LaYAl2O6 (Imm2) | r²SCAN+rVV10 | mean electron effective mass 0.75 m_e